Simulation summary

Crystal	Case	Method	Nearest-neighbor N-Ru distance (shortest) [Å]	Nitrogen solute charge by Bader partitioning [e]	Expansion normal to the boundary relative to the clean boundary [Å]
N guest atoms at the symmetric (112̄2)[11̄00] tilt boundary of hcp Ru	solute in interstitial positions, 4.23 per nm² of boundary area	r2SCAN	1.90	-1.07	0.22